Computed values

Within r2SCAN meta-GGA, BaAg2Br8 (I422) (+2% uniaxial strain along [110], other dimensions held) (remark: doubtful: it relaxed to a cell whose proportions differ from the given one's by over 8%) is found to have an energy relative to the unstrained cell of 1.082 meV/atom and a uniaxial stress, positive in tension of 0.471 GPa. BaMgPH (P3m1) was studied in r2SCAN meta-GGA, where its volume equals 21.3 Å³ per atom.